Calculated properties

Q: What does transition-state theory on optB88-vdW//r2SCAN+rVV10 give for HfCl4 adsorbed on a full inhibitor layer of (dimethylamino)trimethylsilane (bound by SiMe3(NMe2) + H* → SiC3H9* + C2H7N; 0.7 per nm²) on SiOCH model surface of methylated a-SiO2 (2.8 Si-CH3/nm², 1.4 OH/nm²) (1.45 nm² supercell, gas pressure 10 Pa) (remark: not checked against measurements; one patch of a glass that a learned potential made; the slab may have a lower form; with estimated vibrations)?
A: The log10 θ_mol,eq (fractional, non-reactive) at 250 °C is -7.5.